We ran HSE on double perovskite LiLa2SbO6 and found that its shortest interatomic distance is 1.976 Å.

When a neutral H interstitial in La6CO5 (C2/m) (36-atom cell, from the pure elements) is calculated with r²SCAN, the defect formation enthalpy ΔH_f is -0.14 eV.

We ran GGA-PBEsol on Au substituting for Al (Au_Al) in Fe3Al (No. 225) (1 of 8 replaced) and found that its substitution energy E_sub is 1.86 eV.

When La2Au3AgAl4 (C222) is calculated with r²SCAN, the density of states within about 0.4 eV of the Fermi energy is 0.497 states/eV per atom.

When Be substituting for Ge (Be_Ge) (site 2 of 2) in α-Ge3N4 (1 of 12 replaced) is calculated with WC (remark: doubtful: the moment doesn't fit the electron count, so bands are partly filled on this k-mesh), the total magnetic moment per cell is 1.5 μB and the maximum spin magnetic moment on a single atom is 0.185 μB.

We ran r²SCAN on a neutral Pt vacancy (V_Pt) in La2RhPtZn4 (No. 38) (calculated in a cell of 32 atoms) and found that its density of states within about 0.4 eV of the Fermi energy is 0.454 states/eV per atom.

We ran GW (G₀W₀@PBE) on Cd2HgS3 (No. 9) and found that its computed largest energy gap near the Fermi level is 0.849 eV and its computed energy gap between occupied and unoccupied states is 0.849 eV.

We ran r2SCAN+D3(BJ) on Cu4Sb4SeS3Te4 (Pm) (remark: doubtful: it includes the strain energy of another functional's geometry) and found that its ΔE_f is -0.11 eV atom⁻¹.

When Sb substituting for Te (site 2 of 4) in WMoS2Te2 (Pm) (1 in 8) is calculated with rVV10, the substitution energy E_sub is 1.02 eV.

We ran r²SCAN on Ta3In2Se6 (No. 5) and found that its density of states within about 0.4 eV of the Fermi energy is 0.298 states/eV per atom.

When a (0001) surface slab of Ni2Sn3 (t ≈ 11 Å, outermost Ni atoms replaced with Pd) is calculated with HSE, the E_vac − E_F is 4.01 eV.

We ran DFT-LDA on IrPtSi (No. 129) and found that its density of states within about 0.4 eV of the Fermi energy is 0.481 states/eV per atom.

In experiments on bulk Ta2O5 (phase not stated), the band gap is 4.0 eV. When a (001)-oriented B-Ta2O5 surface (film thickness 5.4 Å) is calculated with HSEsol, the computed VBM–CBM gap is 4.15 eV.

We ran HSE on a (100)-oriented CdSn4Te5 surface (No. 87) (film thickness 4.9 Å) and found that its E_vac − E_F is 4.25 eV.

We ran PET-OMat-S (machine-learned potential) on a neutral N-on-Ge antisite in Ti5Ge3N (P63/mcm) (36-atom cell, from the pure elements) and found that its defect formation enthalpy ΔH_f is 0.99 eV.

We ran HSEsol on MgRhZn (No. 107) and found that its density of states within about 0.4 eV of the Fermi energy is 0.214 states/eV per atom.

We ran DFT-LDA on MgCd2S2Te (No. 156) and found that its computed energy gap between occupied and unoccupied states is 0.037 eV.

When In substituting for Pd (site 1 of 5) in NbMnPd14 (P4/mmm) (1 in 28) is calculated with PBEsol+DMFT, the largest local d moment surviving at long times in the paramagnet is 4.071 μB and the maximum instantaneous local moment of a d shell is 4.154 μB.

When a neutral Cu vacancy (site 1 of 2) in NiCu2Al (I-4m2) (32-atom cell, from the pure elements) is calculated with GGA-PBEsol, the defect formation enthalpy ΔH_f is 1.22 eV.

When a (101)-oriented SrRuZnP surface (No. 129) (film thickness 11.1 Å) is calculated with HSEsol+SOC, the E_vac − E_F is 3.63 eV.

When the (100) surface of Hg4ZnSe4Te (Imm2) (8.6 Å film) is calculated with r²SCAN, the specific surface energy is 0.19 J m⁻².

When a 2D sheet of VSe2 (No. 187) (2-layer slab) is calculated with r2SCAN+D3(BJ), the magnetization M is 0.33 μB/atom.

When a (001)-oriented Ba2NbN3 surface (No. 15) (film thickness 6.6 Å) is calculated with r2SCAN+D3(BJ) (remark: doubtful: it includes the strain energy of another functional's geometry), the specific surface energy is 0.88 J m⁻².

We ran PET-OMAD-S (machine-learned potential) on Cu5GaAl2 (No. 139) (remark: without LO-TO splitting) and found that its top zone-centre optical mode is 305 1/cm.

When Pd substituting for Pt (site 2 of 2) in IrPt4Ni5 (P4/mmm) (25% Pd) is calculated with GGA-PBEsol, the density of states within about 0.4 eV of the Fermi energy is 1.529 states/eV per atom, the spin polarization near E_F is -20.08 %, the total magnetic moment per cell is 2.644 μB and the maximum spin magnetic moment on a single atom is 0.662 μB.

When a neutral Al-on-B antisite defect (Al_B) in Ru4Al3B2 (No. 123) (calculated in a cell of 36 atoms) is calculated with r²SCAN, the mean radial displacement of the defect's first coordination shell (positive outward) is 0.110 Å and the maximum change in position of a host atom is 0.126 Å.

When neutral interstitial O (O_i) in CoPdO3 (No. 148) (calculated in a cell of 40 atoms) is calculated with r²SCAN (remark: doubtful: a missing or small moment may come from starting with too little spin, or none), the density of states within about 0.4 eV of the Fermi energy is 0.627 states/eV per atom.

We ran r²SCAN on a sheet of Hf2S3Se and found that its computed largest energy gap near the Fermi level is 1.317 eV and its computed energy gap between occupied and unoccupied states is 1.317 eV.

When S substituting for B (S_B) (site 2 of 3) in YB4 (No. 127) (doped with 3.12% sulfur) is calculated with r²SCAN, the density of states within about 0.4 eV of the Fermi energy is 0.130 states/eV per atom.

We ran DFT-LDA on Rh2Al5 (P63/mmc) (remark: doubtful: it includes the strain energy of another functional's geometry) and found that its ΔE_f is -0.76 eV atom⁻¹.

When a (110)-oriented AgCuAl3 surface (No. 107) (film thickness 7.9 Å) is calculated with r²SCAN, the density of states within about 0.2 eV of the Fermi energy is 0.416 states/eV per atom.

We ran DD-r2SCANH on Nb substituting for Sn (Nb_Sn) in ordered chalcopyrite ZnSnP2 (1 of 8 replaced) and found that its computed energy gap between occupied and unoccupied states is 0.481 eV, its total magnetic moment per cell is 1 μB and its maximum spin magnetic moment on a single atom is 0.651 μB.